First-principles data

Formula & Case & Functional & Remark & Initial-state ΔBE(Zn 1s) vs. the Zn mean in the defect-free film [eV] & Zn 1s binding energy shift in the initial-state approximation, relative to the same atom without the defect [eV] \\
\hline
Ga-Zn-O in the amorphous phase (Ga:Zn at. ratio 1:5) & Zn atom (bonded to 4 O; 3.63 Å from the defect) at an O vacancy (charge +2; the missing O was bonded to 1 Ga and 2 Zn; nearest metals Zn at 2.0 Å, Zn at 2.7 Å, Ga at 2.7 Å, Zn at 2.8 Å and Zn at 3.0 Å) & DFT (r2SCAN) & not checked against measurements; a learned potential made the glass; includes a lasting rearrangement of the glass; without the cell's charged background, about 0.2 eV higher per unit of positive charge; with the core hole its sign may differ & 0.18 & 0.04 \\
In-Zn-O in the amorphous phase (In:Zn at. ratio 1:1) & Zn atom (bonded to 4 O; 3.65 Å from the defect) (the higher in shift of 2 such) at an O vacancy (charge 0; the missing O was bonded to 1 In and 2 Zn; nearest metals Zn at 1.4 Å, Zn at 1.7 Å, In at 1.9 Å, Zn at 3.4 Å and Zn at 3.5 Å) & DFT (r2SCAN) & not checked against measurements; a learned potential made the glass; with the core hole its sign may differ & 0.26 & -0.08 \\
amorphous In-Ga-Zn oxide (In:Ga:Zn = 3:1:1) & Zn atom (bonded to 4 O; 2.56 Å from the defect) at interstitial H (charge +1; as a hydroxyl; nearest metals In at 2.4 Å, Zn at 2.6 Å, In at 2.6 Å, In at 2.9 Å and Ga at 3.0 Å) & DFT (r2SCAN) & not checked against measurements; a learned potential made the glass; without the cell's charged background, about 0.2 eV higher per unit of positive charge; with the core hole its sign may differ & 0.13 & 0.06 \\
Ga-Zn-O in the amorphous phase (Ga:Zn at. ratio 1:2) & Zn atom (bonded to 4 O; 3.27 Å from the defect) at interstitial H (charge -1; as H on metal; nearest metals Ga at 1.6 Å, Ga at 2.4 Å, Zn at 3.0 Å, Zn at 3.2 Å and Zn at 3.3 Å) & DFT (r2SCAN) & not checked against measurements; a learned potential made the glass; usually not the lowest form at this charge; includes a lasting rearrangement of the glass; without the cell's charged background, about 0.2 eV higher per unit of positive charge; with the core hole its sign may differ & 0.27 & -0.17 \\